Computed values

monoclinic P21/c ZrO2 (001) film sandwiched between short-circuited Ir(110) electrodes, film of 8 cation layers held to the polar phase's cell, 2-fold axis a along the polar phase's long axis, face-centred cubic Ir in-plane strained to the film, abrupt, single domain by RPBE on r2SCAN+rVV10 geometries (remark: not checked against measurements) -> energy difference ΔE with respect to the equivalent polar-film capacitor -99 meV per formula unit, part of the energy relative to the polar capacitor that comes from the two interfaces and the field -0.28 J/m^2